Calculated properties

We ran sX-LDA on InBNAs (Amm2) and found that its calculated smallest direct gap is 1.479 eV. When BeZnS2 (Pmn21) is calculated with OFR2, the calculated smallest direct gap is 2.979 eV. We ran TM on ScGaN2 (R-3m) (uniaxial strain ε = -2% along [0001]) and found that its energy relative to the unstrained cell is 5.482 meV/atom and its uniaxial stress, positive in tension is -7.912 GPa. When Cu6TaVTe8 (P-4m2) is calculated with DFT-r2SCAN, the hole mass (harmonic mean over directions) is 0.428 m_e. We ran TM on Al3BN2P2 (P3m1) and found that its volume is 13.0 Å³/atom. We ran PET-OMAD-S (machine-learned potential) on MgScNO (P4/mmm) and found that its bulk modulus is 181 GPa. We ran DFT-PBEsol on SrGaN (P4/nmm) (uniaxial strain ε = -1% along [100]) and found that its volume is 18.1 Å³/atom. We ran DFT-HSE06 on ZrVC (I-42d) and found that its formation energy is -0.48 eV/atom.